Simulation summary

We ran GFN1-xTB (tight binding) on Sn2Si3Ge5 (I-4m2) and found that its elastic tensor component C44 is 35.75 GPa, its ν (Hill average) is 0.311, its estimated Vickers hardness (empirical correlation) is 4.602 GPa, its polycrystalline longitudinal sound velocity is 4.942 km s⁻¹, its polycrystalline transverse sound velocity is 2.587 km s⁻¹ and its θD^el is 294.7 K.

When TaTiSi2 (Cmmm) is calculated with DFT-LDA, the unit-cell parameter a is 3.511 Å, the b is 4.452 Å, the cell parameter along the c axis is 7.444 Å, the density is 8.135 g/cm³, the mean nearest-neighbor separation is 2.539 Å and the smallest first-neighbour distance of silicon is 2.519 Å.